Calculated properties

W2Mo3 in Fmmm, (010) surface, 4.4 Å film by PET-OMat-S (machine-learned potential) → surface energy σ 2.8 J m-2
monoclinic BaSeO3(010) surface in P21/m, 8.5 Å film by r2SCAN (remark: doubtful: it includes the strain energy of another functional's geometry) → surface energy σ 0.6 J m-2
tetragonal RhPtAl2(110) surface in P4/mmm, 4.4 Å film by PBEsol (remark: doubtful: it includes the strain energy of another functional's geometry) → surface energy σ 1.6 J m-2
In2NAs in P3m1, (11-20) surface, 3.9 Å film by PBEsol → surface energy σ 0.3 J m-2
cubic K2S(111) surface in Fm-3m, 4.3 Å film by PBEsol (remark: doubtful: it includes the strain energy of another functional's geometry) → surface energy σ 0.2 J m-2
ZrTiO4 in P21, (100) surface, 9.7 Å film by MACE-MPA-0 (machine-learned potential) → surface energy σ 1.0 J m-2
orthorhombic TiPtSi(001) surface in Pnma, 7.3 Å film by LDA (remark: doubtful: it includes the strain energy of another functional's geometry) → surface energy σ 2.8 J m-2
monoclinic MoGeSi(110) surface in C2/m, 9.0 Å film by MACE-MPA-0 (machine-learned potential) → surface energy σ 1.9 J m-2